Simulation summary

Task: estimate the r²SCAN result for In₂CH₂ (P3̄m1).
Answer: electron effective mass 0.17 m0

Task: estimate the AFQMC result for AlB2P3 (P3m1).
Answer: atomization energy per atom 4.679 eV per atom

Q: What does PET-OMat-S (machine-learned potential) give for LaAg₂HgSi (I4mm)?
A: The cell volume per atom is 22 Å3/atom.

Task: estimate the PBEsol result for Ta₂TiSi₃C₆ (P3m1) (+2.4% shear strain between [0001] and [11-20]).
Answer: lowest ω_opt(Γ) (< 0 if imaginary) 44.10 cm^-1

Q: What does LDA give for Cd2SnSiBi4 (I-4) (remark: doubtful: it includes the strain energy of another functional's geometry)?
A: The formation energy is 0.2 eV per atom.

Task: estimate the r²SCAN result for Rb2CaPbO4 (P2/m).
Answer: orientationally averaged electronic relative permittivity ε_r,∞ 3.934 and static refractive index n(0) averaged over directions 1.984

Task: estimate the PET-OMat-S (machine-learned potential) result for B₂AsP (R3m) (1 + 1 superlattice).
Answer: mean phonon thermal conductivity κ_ph at a temperature of 300 K 293.3 W/m·K, κ_L (⊥ c, 300 K) 328.8 W/m·K, c-axis κ_lat at 300 K 222.3 W/m·K and average κ_L at 300 K (isotopically pure) 310.7 W/m·K

Task: estimate the HSE06 result for Pb₃Zn₂S₅ (R3̄m).
Answer: computed E_gap 0.7 eV

Task: estimate the PBEsol result for ZrCuAl₅ (P4/mmm).
Answer: formation energy -0.3 eV per atom

Q: What does HSE06 give for Cs₄Mg₂Cd₂As₃P (Fmm2)?
A: The density is 4.669 g/cm^3, the average nearest-neighbour interatomic distance is 3.019 Å, the length of lattice vector a is 9.223 Å, the cell parameter along the b axis is 9.227 Å, the unit-cell parameter c is 17.73 Å and the average distance between P and its 4 nearest neighbours is 2.698 Å.

Q: What does PET-OMat-S+D3(BJ) (machine-learned potential) give for AgHSe (Aem2) (+3% biaxial strain in the (100) plane)?
A: The lowest ω_opt(Γ) (< 0 if imaginary) is 48.55 cm^-1.

Q: What does optB88-vdW give for Ga₂SSe₂ (Cm)?
A: The computed E_gap is 0.5 eV.

Task: estimate the r2SCAN+D3(BJ) result for P2Te2S (R-3m).
Answer: hole effective mass (harmonic mean over directions) 0.250 m0

Task: estimate the PET-OMat-S (machine-learned potential) result for Mg₄AuIn (I422).
Answer: G_VRH 11.19 GPa, Hill-averaged Young's modulus 31.24 GPa, C11 56.74 GPa, C12 50.78 GPa, C13 36.39 GPa and C33 89.64 GPa

Task: estimate the PET-OMAD-S (machine-learned potential) result for GeSn₆C (P3m1).
Answer: formation energy 0.4 eV per atom

Q: What does PBEsol give for SrMgNI (P6̄m2)?
A: The C13 is 26.33 GPa, the C33 is 105.8 GPa, the C44 is 15.95 GPa, the Poisson's ratio (Voigt–Reuss–Hill average) is 0.316, the polycrystalline longitudinal sound velocity is 4.241 km s⁻¹ and the S-wave velocity of the polycrystalline material is 2.201 km s⁻¹.

Q: What does PBEsol+DMFT give for V₂SnWS₈ (Pmm2)?
A: The computed E_gap is 0.0 eV.

Task: estimate the PET-OMat-S (machine-learned potential) result for Ti₂PtAl₃ (Cmmm).
Answer: G_VRH 69.06 GPa, Hill-averaged Young's modulus 175.6 GPa, Poisson's ratio (Voigt–Reuss–Hill average) 0.272, polycrystalline longitudinal sound velocity 5.771 km s⁻¹, S-wave velocity of the polycrystalline material 3.232 km s⁻¹ and Debye temperature Θ_D from the average sound velocity 429.0 K

Q: What does PBEsol give for Hf₂TaZr₃N₆ (R32)?
A: The lowest ω_opt(Γ) (< 0 if imaginary) is 139.5 cm^-1.

Q: What does r²SCAN give for In₂Ga₂Sb₃As (P3m1) (+1.5% biaxial strain in the (0001) plane) (remark: without LO-TO splitting)?
A: The maximum zone-center phonon frequency (no LO-TO splitting) is 214 cm^-1.

Q: What does OFR2 give for RhBiSe (P2₁3) (at 10 GPa)?
A: The cell volume per atom is 19 Å3/atom.

Q: What does HSE06 give for BaAlSnH (P3m1)?
A: The cell volume per atom is 24 Å3/atom.

Task: estimate the TPSS result for MgCdS₂ (P4̄m2) (-3.6% biaxial strain in the (001) plane).
Answer: cell volume per atom 24 Å3/atom

Task: estimate the PBEsol result for TaPd (P4/nmm).
Answer: formation energy -0.4 eV per atom